When the band of the bend of OH bonded to Si (mixed with the Si-O stretch of OH bonded to Si; the higher in wavenumber of 2 such; 2 modes per cell) at the reacting site after the step Zn-O-H* + HfCl4 → Zn-O-HfCl3* + HCl (earlier: ZnMe2 binds at O-H and loses Me as CH4, then H2O replaces the grafted group's Me with OH, releasing CH4) on SiO$_{2}$(101) (α-cristobalite, 4.9 single silanols/nm²) (computational cell 1.6 nm² in area) is calculated with rev-vdW-DF2 (remark: not checked against measurements; the product may have lower forms), the surface-normal component of the infrared intensity per cell is 15 km/mol.